First-principles data

crystal	case	theory	remark	result
fluorine-covered α-cristobalite SiO2(101) at 4.9 F atoms/nm²	etch step (*O)SiF3 + ClF3(g) → *OClF2 + SiF4(g) (ClF3 breaking the last Si-O back bond; once the site has reacted with 2 HF), simulation cell of 1.63 nm²	r²SCAN+rVV10	other bonds change too	highest occupied level of the slab (after the step, with any gaseous product gone, relative to vacuum) -9.02 eV; lowest unoccupied level of the slab (after the step, with any gaseous product gone, relative to vacuum) -5.21 eV; change in the cell's outward dipole (after the step, with any gaseous product gone, from the surface before the step) -0.04 e Å
a CuInP2S6-type monolayer of CuBiP2Se6 at the transition state of uniform reversal with its dipole opposite to the polar form's	the polar form is taken with its dipole pointing up, in an applied vertical field D/ε0, positive upward, atoms held fixed	r²SCAN+rVV10	not checked against measurements	energy relative to its polar form at -2 V/nm 57.29 meV per 10-atom cell; energy relative to its polar form at -1 V/nm 65.68 meV per 10-atom cell; energy relative to its polar form at -0.4 V/nm 70.78 meV per 10-atom cell; energy relative to its polar form at 0 V/nm 74.20 meV per 10-atom cell; energy relative to its polar form at 0.4 V/nm 77.63 meV per 10-atom cell; energy relative to its polar form at 1 V/nm 82.82 meV per 10-atom cell